Simulation summary

Within r²SCAN, Ti3TaC4 in Cmmm is found to have a magnetization M of 0.00 μB/atom.
Within r²SCAN, γ-Si3N4 is found to have a magnetization M of 0.00 μB/atom.
The (311) surface of orthorhombic CoGe2 in Cmce (ISPIN = 1) was studied in r²SCAN, where its specific surface energy equals 1.22 J/m^2.
In the lab, Si0.5Ge0.5 (alloy, amorphous) shows an optical gap of 1.45 eV (film, hydrogenated a-Si,Ge:H, about 50 at.% Ge, glow discharge, Tauc plot). Within HISS, zinc-blende GeSi in F-43m is found to have a band gap calculated with HISS of 1.34 eV and a calculated difference between the lowest direct and fundamental band gaps (E_dir − Eg) in HISS of 1.75 eV.